Task: estimate the r²SCAN result for an O atom (neighbours Zn at 1.93 Å (which has 4 O), Zn at 1.94 Å (4 O), Zn at 1.96 Å (4 O), In at 2.09 Å (5 O); 2.98 Å from the defect) at an O vacancy (charge +2; the missing O was bonded to 2 In and 2 Zn; nearest metals Zn at 2.2 Å, Zn at 2.7 Å, In at 2.9 Å, Ga at 3.1 Å and Ga at 3.1 Å) in a-InGaZnO (In:Ga:Zn = 3:1:1) (remark: such values missed their lab check; a learned potential made the glass).
Answer: NQCC C_Q for ¹⁷O 2.57 MHz and quadrupolar asymmetry 0.33

Task: estimate the harmonic transition-state theory on RPBE//rev-vdW-DF2 result for the reaction SiI3N(C(CH3)(NCH(CH3)2))(CH(CH3)2)* → iPr-amd* + SiI3* on Si-terminated NiSi2(111) (iPr-amd: N,N'-diisopropylacetamidinate).
Answer: log10 of the backward rate constant in site⁻¹ s⁻¹ at 300 °C and unit coverages -11.5 and log10 of the reactive sticking coefficient at 300 °C -30.2

Task: estimate the transition-state theory on optB88-vdW//r2SCAN+rVV10 result for the reaction Hf(NEtMe)4 → Hf(NEtMe)3* + NEtMe* (Hf(NEtMe)4 = tetrakis(ethylmethylamido)hafnium) on bare (111) face of copper (1.48 nm² cell, gas at 10 Pa) (remark: r2SCAN+rVV10 missed its lab check on sticking probabilities; the product can fall back, so it assumes a further step that takes 1 s).
Answer: log10 of the net rate per site in s⁻¹ at 150 °C, ignoring competing reactions 3.4, log10 of the net rate per site in s⁻¹ at 250 °C, ignoring competing reactions -0.2, log10 of the net rate per site in s⁻¹ at 350 °C, ignoring competing reactions -2.8 and log10 of the net rate per site in s⁻¹ at 450 °C, ignoring competing reactions -4.6

Q: What does PBEsol give for the band of the Ge-Si stretch of SiH2 bonded to C and Ge (one mode per cell) at the reacting site after the step SiH3CH3(g) → SiH2CH3* + H* (at the two atoms of one dimer (bare Ge and bare Ge)) on Si(001)-(2×1):H surface (termination intact outside the sites involved) (2.4 nm² cell) (remark: the product may have lower forms)?
A: The average length of the stretching bonds is 2.390 Å.